Computed values

compound & symmetry & case & theory & remark & result & measured \\
\hline
Mg₂Sr Laves phase(10-10) surface & - & film thickness 11.1 Å & PBEsol & - & surface energy 0.59 J/m2 & - \\
Y2Sc2InN5 & R3m & Pb substituting for In, 1 in 4 & r²SCAN & - & lattice constant a 3.337 Å; lattice constant c 40.55 Å; mean distance from the doped site to its 6 nearest neighbours 2.361 Å; change in volume per atom 0.493 % & - \\
monoclinic Ag₂LaO₁₆W₄Y & C2, monoclinic & - & PBE & doubtful & hole mass (harmonic mean over directions) 3.171 m_e & - \\
rhombohedral ordered SnSe₀.₅Te₀.₅(11-20) surface & R-3m, rhombohedral & film thickness 6.6 Å & LDA & - & calculated band gap 0.00 eV & - \\
orthorhombic AgK₂S₄Ta(010) surface & Fddd, orthorhombic & film thickness 6.8 Å & LDA & - & electron affinity 2.74 eV & - \\
TiTaC2 & R-3m & - & PBE & - & density of states within about 0.4 eV of the Fermi level 0.285 states/eV per atom & - \\
beta-InSe & P63/mmc & - & r2SCAN+D3(BJ)-ATM & - & hole mass (harmonic mean over directions) 0.237 m_e & InSe (γ, R3m): hole mass 0.17 m_e (along c, photoluminescence) \\
LuReNiAl & F-43m & - & PBEsol & - & lowest optical phonon at the zone centre (negative if imaginary) 143.4 cm⁻¹ & - \\
AlB2-type B₂Sc(11-20) surface & - & film thickness 7.8 Å & PET-OMat-S (machine-learned potential) & - & surface energy 2.86 J/m2 & - \\
low cristobalite (O₂Si) & - & (100) facet, film thickness 5.0 Å & LDA & - & electron affinity 2.24 eV & O2Si (amorphous): electron affinity 0.9 eV (298 K) \\
trigonal CdS₂SeZn₂ & P3m1, trigonal & - & HSE06@PBE & - & calculated band gap 1.58 eV & - \\
monoclinic AgAl₅Cu₄ & Cm, monoclinic & - & r²SCAN & doubtful: it includes the strain energy of another functional's geometry & formation energy -0.17 eV/atom & - \\
orthorhombic PtSi₂Zr & Pmc2₁, orthorhombic & - & revPBE & doubtful: it includes the strain energy of another functional's geometry & formation energy -0.55 eV/atom & - \\
tetragonal GaNaSe₂(101) surface & I4/mcm, tetragonal & film thickness 9.9 Å & PBE & - & surface energy 0.39 J/m2 & - \\
δ′-NbN & P63/mmc & - & PBE & - & density of states within about 0.2 eV of the Fermi level 0.205 states/eV per atom; mean Fermi velocity 4.499 10⁵ m/s & - \\
trigonal ordered AlAs₀.₅Sb₀.₅(11-20) surface & P3m1, trigonal & film thickness 8.4 Å & PBEsol & - & mean distance to the nearest neighbour 2.491 Å; distance between the film's outermost nuclei 7.226 Å; shortest distance between two atoms 2.419 Å & - \\